Calculated properties

r²SCAN run on Ag₂Nb₄O₁₁ (space group Cc) finished: largest longitudinal e = 6.98 C/m², size of hydrostatic d = 12.0 pC/N, largest longitudinal g = 48.4 mV m/N, largest thickness coupling k2 = 11.1 %, largest shear thickness coupling k2 = 44.2 %